Simulation summary

r²SCAN with HSE06 band edges run on scheelite calcium wolframate, antisite Ca on the W sublattice (Ca_W), at the chemical potential limit most favorable to the defect (remark: further charges may be stable) finished: defect formation energy of the +2 charge state for EF at the valence band edge = 2.35 eV, defect formation energy of the +1 charge state for EF at the valence band edge = 3.46 eV, defect formation energy of the 0 charge state for EF at the valence band edge = 5.17 eV, defect formation energy of the -1 charge state for EF at the valence band edge = 7.22 eV, defect formation energy of the -2 charge state for EF at the valence band edge = 9.78 eV, defect formation energy of the -3 charge state for EF at the valence band edge = 12.57 eV
DFT (r2SCAN) run on amorphous arsenic-tellurium-selenium (5 at.% As, 81 at.% Te and 14 at.% Se) finished: zero-frequency dielectric constant = 27.173
GW (G0W0 from r²SCAN) run on Cu2CdSiSeS3 (space group Cm) finished: calculated E_gap = 2.11 eV
DFT (r2SCAN) run on BaY3Ir (space group P21/m), 193Ir Mössbauer spectrum finished: Mössbauer quadrupole splitting of iridium = -3.80 mm/s, electric field gradient Vzz at Ir = -23.9 ×10²¹ V/m², quadrupole asymmetry parameter for iridium = 0.42
DFT (r2SCAN) run on ordered Ba0.25Sr0.25Ca0.5 (space group Cm) finished: density of states at the Fermi level = 0.60 per eV per atom
hybrid DFT (HSE06) run on Tl2Fe3S4 (space group Ibam), (123) surface plane, 2 Fe termination above Fe, from the bulk band edges finished: E_vac − E_CBM = 3.27 eV
DFT (r2SCAN) run on TiPt2Au (space group Pmmn) finished: electric field gradient Vzz at Au = 15.3 ×10²¹ V/m², quadrupole asymmetry parameter for gold = 0.31, size of the Au NMR quadrupolar coupling CQ = 202 MHz, Au NQR frequency ν_NQR (highest line) = 102 MHz
r²SCAN+rVV10 run on LaAuOSe (space group P21) finished: calculated band gap with SOC = 1.54 eV
DFT (r2SCAN) run on SrMnO2Cl (space group Cmcm) finished: magnetic transition temperature from mean-field theory (MFT) = 244 K, Weiss temperature θW = -257 K, width of the magnon spectrum = 31 meV, maximum magnon velocity = 13 km/s
DFT (r2SCAN) run on BiRhIrO6 (space group P42nm), 193Ir Mössbauer spectrum finished: Mössbauer quadrupole splitting of iridium = -2.45 mm/s, electric field gradient Vzz at Ir = -14.7 ×10²¹ V/m², quadrupole asymmetry parameter for iridium = 0.70
r²SCAN+SOC run on GaSe (space group P-6m2) finished: ratio of electrical conductivity to relaxation time at 600 K without doping = 5e-06 ×10¹⁸ per Ω m s
DFT (r2SCAN) run on ordered CuAlSe1.5S0.5 (space group C2) (remark: signs depend on the cell's orientation) finished: d16 (SHG) = 2.72 pm/V, d14 (SHG) = 1.17 pm/V, d23 (SHG) = -0.45 pm/V